Computed values

According to r2SCAN, SrSO3 (strontium sulphite) (space group P21/m, no. 11) has a V/N of 14.1 Å3/atom.